Simulation summary

Ir(001)/Na<sub>2</sub>O(111) was studied in r2SCAN+rVV10 (remark: this method failed a lab check: a work of adhesion's change between two substrates), where its work of separation equals 0.83 J/m², its work of adhesion (at most twice the metal's surface energy) equals 0.83 J/m² and its contact angle equals 140 degrees.
the amorphous In<sub>0.7</sub>Er<sub>0.3</sub>O<sub>1.5</sub>/GaN interface was studied in r2SCAN with hybrid band edges (remark: a learned potential made the glass; 4f levels left out), where its hole barrier equals 1.359 eV.
Within r2SCAN+rVV10, body-centered cubic Nb(110)/trigonal Si<sub>3</sub>N<sub>4</sub>(10-10) (remark: this method failed a lab check: work of separation) is found to have a work of separation of 4.01 J/m².
ZrN on Ge(111) was studied in r2SCAN with HSE06 band edges (remark: this method failed its lab check), where its electron barrier equals 0.28 eV and its hole barrier equals 0.37 eV.
tetragonal AlGaAs<sub>2</sub>(112) [zincblende (110)]/tetragonal AlInAs<sub>2</sub>(100) [zincblende (110)], lattice match 4 was studied in r2SCAN+rVV10, where its work of separation equals 1.81 J/m², its shortest distance across equals 2.46 Å and its interface dipole equals 0.00 eV.
Within r2SCAN+rVV10 with dielectric-dependent hybrid r2SCAN band edges, the tetragonal ZnSnP<sub>2</sub>(101)/tetragonal AgInS<sub>2</sub>(101) heterojunction, lattice match 2 (remark: this method missed its lab check) is found to have a valence offset (film less substrate) of 0.71 eV and a conduction offset (film less substrate) of 0.74 eV.
Within r2SCAN meta-GGA, the Pd<sub>3</sub>Sn/SiGe(100) interface is found to have an interface energy of 0.09 J/m².
the cubic ZnSe(110)/tetragonal AgIn<sub>5</sub>Se<sub>8</sub>(001) heterojunction was studied in r2SCAN+rVV10 with HSE06 band edges, where its valence offset (film less substrate) equals -0.48 eV and its conduction offset (film less substrate) equals 0.68 eV.
Within r2SCAN+rVV10, tetragonal CuAl<sub>2</sub>(110)/cubic InAs(110) is found to have a shortest distance across of 2.44 Å and an interface dipole of 0.28 eV.
the largely disordered Zr<sub>3</sub>Al/amorphous ZrO<sub>2</sub> interface, with 7 O/nm² at the interface was studied in r2SCAN meta-GGA (remark: a learned potential made the glass), where its work function of the parted electrode equals 3.561 eV.
Within r2SCAN+rVV10 with HSE06 band edges, a rhombohedral Ni<sub>3</sub>S<sub>2</sub>(10-11) contact on orthorhombic K<sub>2</sub>S<sub>3</sub>(100) (remark: this method failed a lab check: a barrier's change between two metals on one substrate) is found to have an electron barrier of 1.15 eV and a hole barrier of 1.22 eV.
Hf2Cu on SiGe(110) was studied in r2SCAN with HSE06 band edges (remark: this method failed its lab check), where its electron barrier equals 0.59 eV and its hole barrier equals 0.45 eV.
polar orthorhombic ZrO<sub>2</sub>(100)/orthorhombic NiSi(001) was studied in r2SCAN+rVV10 (remark: an idealized interface; this method failed its lab check), where its inverse interface capacitance with relaxed ions equals 0.4 m²/F and its added equivalent oxide thickness with relaxed ions equals 0.2 Å.
In0.5Ga0.5Sb/In0.0625Al0.9375Sb on GaSb(001) was studied in HSE06 + spin-orbit coupling, where its electron barrier from the first layer into the second equals 0.542 eV, its hole barrier from the first layer into the second equals 0.533 eV, its theoretical first layer's gap equals 0.328 eV and its theoretical second layer's gap equals 1.402 eV.
largely disordered NiSr on amorphous HfO2 was studied in r2SCAN with HSE06 band edges (remark: a learned potential made the glass; doubtful), where its hole barrier equals 4.625 eV.
Within HSE06 hybrid DFT, I-42d CdSnAs2(100) on P-4m2 CdZnTe2(001) [zincblende (100)], fit 3 (remark: not checked against measurements) is found to have a valence offset (film less substrate) of 0.48 eV and a conduction offset (film less substrate) of -0.87 eV.
Within r2SCAN with HSE06 band edges, the Y<sub>5</sub>Ge<sub>3</sub>/AlN(000-1) interface (remark: this method failed its lab check) is found to have an electron barrier of 2.43 eV and a hole barrier of 3.17 eV.
Within r2SCAN+rVV10, a VSe<sub>2</sub> contact to ML GaSe is found to have a unrelaxed work of separation of 0.247 J/m², a spacing of 3.522 Å, a work function of the contact of 5.224 eV and a change of vacuum level on adding the sheet of -0.159 eV.
Within r2SCAN+rVV10 with HSE06 band edges, the cubic Mg<sub>3</sub>P<sub>2</sub>(100)/t-ZrO<sub>2</sub>(001) heterojunction is found to have a valence offset (film less substrate) of 3.38 eV and a conduction offset (film less substrate) of -0.08 eV.
I4/mmm Pt2Si(112) on P42/mnm SnO2(100) was studied in r2SCAN+rVV10 (remark: this method failed a lab check: work of separation), where its work of separation equals 1.43 J/m².
Within r2SCAN+rVV10 with HSE06 band edges, the cubic Ge(110)/tetragonal AlInP<sub>2</sub>(112) [zincblende (110)] heterojunction, lattice match 2 (remark: not checked against measurements) is found to have a valence offset (film less substrate) of 1.30 eV and a conduction offset (film less substrate) of -0.21 eV.
Within HSE06 + spin-orbit coupling, the HgMgS (Hg fraction 0.1875)–GaAs heterointerface, pseudomorphic on GaAs(110) (remark: this method failed a lab check: barrier for electrons) is found to have an electron barrier from the first layer into the second of 0.014 eV.
Within r2SCAN+rVV10, I4/mcm Hf2Si(001) on Pnma PbBr2(100) is found to have a shortest distance across of 2.65 Å and an interface dipole of -1.28 eV.
the Hf<sub>5</sub>Si<sub>3</sub>/Si(111) interface, with interfacial Bi was studied in r2SCAN meta-GGA, where its interface energy equals 1.40 J/m².
Fm-3m AcH2(111) on R-3 CrGeTe3(0001) was studied in r2SCAN+rVV10, where its shortest distance across equals 2.93 Å and its interface dipole equals -2.22 eV.
Within r2SCAN+rVV10, tetragonal Zr<sub>3</sub>GeO<sub>8</sub>(101)/face-centered cubic Al(111), which rearranged (remark: this method missed its lab check) is found to have a static permittivity of the film along the normal of 26.0.
Fm-3m TbTe(100) on P-3m1 HfS2(0001) was studied in r2SCAN+rVV10, where its shortest distance across equals 2.66 Å and its interface dipole equals -1.94 eV.
the Pd/amorphous ZrO<sub>2</sub> interface was studied in r2SCAN with HSE06 band edges (remark: a learned potential made the glass; doubtful), where its hole barrier equals 2.945 eV.
Within r2SCAN+rVV10, tetragonal Ta<sub>2</sub>Se(001)/B3 AlSb(110) is found to have a shortest distance across of 3.36 Å and an interface dipole of -0.39 eV.
Within r2SCAN meta-GGA, the PtTe<sub>2</sub>/ZnO(10-10) interface is found to have an interface energy of 1.42 J/m².
Within r2SCAN with hybrid band edges, the amorphous Dy<sub>0.8</sub>Mg<sub>0.2</sub>O<sub>1.4</sub>/InP interface (remark: a learned potential made the glass; this method failed its lab check; 4f levels left out) is found to have an electron barrier of 2.198 eV and a hole barrier of 1.894 eV.
Within r2SCAN+rVV10, Tl(0001)/HfGeO<sub>4</sub>(001) (remark: this method failed a lab check: a work of adhesion's change between two substrates) is found to have a work of separation of 0.46 J/m², a work of adhesion (at most twice the metal's surface energy) of 0.46 J/m² and a contact angle of 92 degrees.